DFT results

compound & symmetry & theory & shear modulus [GPa] & elastic modulus [GPa] \\
\hline
MnFe$_7$As$_8$O$_{32}$ & Pm & r2SCAN+U & 43 & 103 \\
Cr3Si-type OsMo$_3$ & - & r2SCAN+rVV10 & 133 & 349 \\
Sc$_4$TeS$_2$ & R$\bar{3}$m & r2SCAN & 46 & 115 \\
InMg$_2$SbN$_4$ & Pc & r2SCAN+rVV10 & 63 & 163 \\
IrO$_2$ & P4$_2$/mnm & r2SCAN & 109 & 291 \\
LaHCl$_2$ & P6$_3$/mmc & r2SCAN+rVV10 & 17 & 43 \\
Pd$_3$Ba$_2$ & Cmcm & r2SCAN & 17 & 46 \\
CuPd$_2$Zr & I4/mmm & r2SCAN & 63 & 169 \\